Calculated properties

WC run on B32 lithium aluminide finished: calculated band gap = 0.00 eV; vs measured: band gap 0 eV (NaTl type, metallic, no gap)
r²SCAN+D3(BJ) run on In2SeTe in No. 186, sheet, 3-layer finished: average nearest-neighbor distance = 2.741 Å, thickness d from the bottommost to the topmost atom = 22.87 Å, average spacing between neighboring layers = 8.723 Å
LDA run on anti-CdI2-type silver(I) oxide, Cd(Ag) center, 1-in-18 replacement (remark: doubtful: it includes the strain energy of another functional's geometry) finished: substitution energy = -1.48 eV
PET-OMAD-S (machine-learned potential) run on ScVNO in R3m, (11-20) surface, 7.5 Å film finished: surface energy = 2.05 J/m^2
HSE06@PBE run on (100)-oriented HfO4Si surface in No. 125, 10.1 Å thick film finished: calculated E_g^dir = 6.005 eV
HSE06@PBE run on O4Pb3Sn in No. 107 finished: calculated E_g^dir = 2.647 eV
PBE run on NSc3Te3 in No. 189 finished: average DOS within approximately ±0.4 eV of the Fermi level = 0.155 states/eV per atom
HSEsol run on Bi2SbScTe6, sheet (remark: doubtful) finished: ionization potential (IP) = 5.32 eV
r2SCAN run on CHfN2Ti2 in No. 44, Nb(Ti) center (site 2 of 2), 1-in-10 replacement finished: substitution energy = 1.21 eV
RPBE run on CoF2 in P42/mnm finished: calculated maximum gap around the Fermi energy = 0.518 eV, calculated energy separation between the highest filled and lowest empty states = 0.518 eV
PBE run on GePt2Si in No. 11 finished: calculated density = 12.60 g/cm3, average nearest-neighbor distance = 2.459 Å, lattice parameter a = 5.741 Å, b lattice parameter = 3.673 Å, unit cell dimension c = 6.134 Å, conventional-cell β = 90.34 degrees
PBE run on B4NbTi3 in No. 6, V(B)^{×} center (site 1 of 4), -2.4% biaxial strain in the (010) plane of the ordered structure, 32-atom supercell, referenced to the pure elements finished: defect formation enthalpy ΔH_f = 2.99 eV
PBE run on zeta-C3Nb4, V(Nb)^{×} center (3-fold site), supercell size: 28 atoms, chemical potential limit: Nb-rich (remark: doubtful: it includes the strain energy of another functional's geometry) finished: defect formation enthalpy ΔH_f = 3.81 eV
LDA run on In3Al2GaP3As3 in Cm, (010) surface, 6.1 Å film (remark: doubtful: it includes the strain energy of another functional's geometry) finished: surface energy = 0.89 J/m^2
LAK run on Al12MoTa2W in No. 47, O(i)^{×} center, 32-atom supercell (remark: doubtful) finished: average DOS within approximately ±0.4 eV of the Fermi level = 0.322 states/eV per atom
revPBE+D3 run on (11-20)-oriented Cd2ClP surface in No. 160, 6.5 Å thick film finished: calculated E_g^dir = 1.504 eV